Simulation summary

| Crystal | System | Theory | ECN(F) | Average first-shell bond length of F [Å] |
|---|---|---|---|---|
| P21/c ZrO$_{2}$ co-doped with 6.25% Gd on the cation sublattice and 3.12% F on the anion sublattice | stress-free, one quasi-random Zr30Gd2O62F2 cell | r2SCAN+rVV10 | 2.9 | 2.202 |